First-principles data

We ran rev-vdW-DF2 on In in place of one Si atom 5.0 Å below the Ni/Si-terminated NiSi(010) surface (axes b < a < c) and found that its In z-coordinate relative to the top atoms of the clean slab (positive towards vacuum) is -4.88 angstrom, its off-site relaxation distance of indium is 0.14 angstrom, its nearest-neighbor In–Ni distance is 2.48 angstrom, its nearest-neighbor In–Si distance is 2.79 angstrom, its net charge on indium (Bader partitioning) is 0.50 e and its largest host-lattice atomic displacement u_max is 0.31 angstrom.